Within r2SCAN+rVV10, non-crystalline Hf₀.₃₇Ta₀.₃₁Al₀.₂₅Zr₀.₀₇O₂.₀₃ (remark: a learned potential made the glass) is found to have a Cahill minimum lattice thermal conductivity at 300 K of 0.91 W/(m K), a Cahill–Pohl κ_min(T → ∞) of 1.0 W/(m K), a longitudinal wave velocity of 4.81 km s⁻¹ and a transverse sound speed cT of 2.55 km s⁻¹.

non-crystalline Ag₂₄Se₇₆ was studied in r2SCAN+rVV10 (remark: a learned potential made the glass; this method failed its lab check; its conductivities tend to be low), where its Allen–Feldman thermal conductivity κAF at T = 600 K equals 0.190 W/(m K).